diffusion of the pair of substitutional Cu and a vacancy on Ni sites along the Σ9 (221)[1-10] symmetric tilt grain boundary in CsCl-type NiAl by r2SCAN (remark: not checked against measurements) → E_seg relative to the same defect in bulk NiAl (negative = bound) -0.57 eV